First-principles data

Crystal, Space group, Theory, Remark, Result
CdZn₃Se₃Te, "P3m1, trigonal", Stillinger-Weber (force field), -, G_Hill 28.41 GPa; E_VRH 74.68 GPa; elastic constant C11 121.2 GPa; elastic constant C12 55.38 GPa; elastic constant C13 40.94 GPa; elastic constant C33 95.02 GPa
ordered Si₀.₅Ge₀.₅S₂, "P2₁, monoclinic", rVV10, -, cell volume per atom 23.9 Å^3/atom
NiAu5In4, P-1, HSE06, -, DOS within ~0.4 eV of EF 0.326 states/eV per atom
YbAu3, Pmmn, BEEF-vdW, doubtful, DOS within ~0.2 eV of EF 0.314 states/eV per atom